DFT results

## CoNiSn4 (space group R-3m), (11-20) surface, 8.7 Å film
HSE06 results
remark: doubtful: it includes the strain energy of another functional's geometry
γ_surf: 0.9 J m⁻²

## HfZrRuRh(110) surface (space group F-43m, no. 216), 6.9 Å film
optB88-vdW results
remark: doubtful: it includes the strain energy of another functional's geometry
γ_surf: 2.0 J m⁻²

## RbNaO (space group P4/nmm), (100) surface, 8.1 Å film
PBEsol results
γ_surf: 0.3 J m⁻²

## Sc2IrCo(110) surface (space group Fm-3m, no. 225), 4.4 Å film
HSE06 results
remark: doubtful: it includes the strain energy of another functional's geometry
γ_surf: 1.8 J m⁻²

## PtSnS (space group Pca21), (100) surface, 6.1 Å film
r²SCAN+SOC results
remark: doubtful: it includes the strain energy of another functional's geometry
γ_surf: 0.7 J m⁻²

## Mg3La4Sc(110) surface (space group P4/mmm, no. 123), 5.5 Å film
PET-OMat-S (machine-learned potential) results
γ_surf: 0.7 J m⁻²

## Ir2In3(0001) surface (space group P-3m1, no. 164), 22.0 Å film
HSE06 results
remark: doubtful: it includes the strain energy of another functional's geometry
γ_surf: 1.1 J m⁻²

## Sc2SiTe(10-10) surface (space group R-3m, no. 166), 4.5 Å film
r²SCAN+SOC results
remark: doubtful: it includes the strain energy of another functional's geometry
γ_surf: 1.0 J m⁻²

## SrMg2Ag4 (space group I4/mmm), (100) surface, 7.2 Å film
HSE06 results
remark: doubtful: it includes the strain energy of another functional's geometry
γ_surf: 0.9 J m⁻²

## Ca3Mg2In3(010) surface (space group Immm, no. 71), 7.4 Å film
PET-OMat-S (machine-learned potential) results
γ_surf: 0.6 J m⁻²

## AuCrTe2 (space group R-3m), (11-20) surface, 3.9 Å film
PET-OMat-S (machine-learned potential) results
γ_surf: 0.3 J m⁻²

## Ti2TaMo6 (space group C2/m), (010) surface, 6.6 Å film
optB88-vdW results
remark: doubtful: it includes the strain energy of another functional's geometry
γ_surf: 2.9 J m⁻²

## chalcopyrite ZnSiSb2(110) surface, 6.4 Å film
r²SCAN results
γ_surf: 0.6 J m⁻²

## Mn4RhCo3(100) surface (space group I4/mmm, no. 139), 10.1 Å film
AM05 results
remark: doubtful: it includes the strain energy of another functional's geometry
γ_surf: 2.9 J m⁻²

## Rh5Zn4Si(110) surface (space group P4/mmm, no. 123), 8.3 Å film
SevenNet-0 (machine-learned potential) results
γ_surf: 1.7 J m⁻²

## Sc2Pt4AlSi(010) surface (space group Amm2, no. 38), 3.5 Å film
HSE06 results
remark: doubtful: it includes the strain energy of another functional's geometry
γ_surf: 1.7 J m⁻²

## CaY2Ag6(10-10) surface (space group P6/mmm, no. 191), 21.0 Å film
PBEsol results
γ_surf: 1.2 J m⁻²

## CaScB4(11-20) surface (space group P6/mmm, no. 191), 6.3 Å film
PET-OMAD-S (machine-learned potential) results
γ_surf: 2.1 J m⁻²

## RhPdZnGa (space group P4mm), (110) surface, 10.7 Å film
PBEsol results
γ_surf: 1.4 J m⁻²

## AgAl7(11-20) surface (space group R-3m, no. 166), 7.2 Å film
HSEsol results
remark: doubtful: it includes the strain energy of another functional's geometry
γ_surf: 1.1 J m⁻²

## Ba2SrPd (space group Immm), (010) surface, 6.1 Å film
r²SCAN+SOC results
remark: doubtful: it includes the strain energy of another functional's geometry
γ_surf: 0.4 J m⁻²

## BaCuSn(100) surface (space group P4/nmm, no. 129), 4.7 Å film
LDA results
remark: doubtful: it includes the strain energy of another functional's geometry
γ_surf: 0.9 J m⁻²

## Fe3Ir8(100) surface (space group C2/m, no. 12), 4.1 Å film
HSE06 results
remark: doubtful: it includes the strain energy of another functional's geometry
γ_surf: 3.1 J m⁻²

## Mg5Pt2(001) surface (space group C2/c, no. 15), 11.2 Å film
PBEsol results
γ_surf: 1.3 J m⁻²